Computed values

According to DFT (r2SCAN), O vacancy with added H near the amorphous La2O3/amorphous SiO2 interface (in the amorphous La2O3, 2.4 Å away from interface 1) (remark: one site in one model; a lower electronic state wasn't relaxed; includes a wider rearrangement of the stack; not checked against measurements) has a binding energy relative to interstitial H 5.5 Å into amorphous La2O3, bound positive, Fermi level at the amorphous La2O3 conduction band edge of -0.08 eV.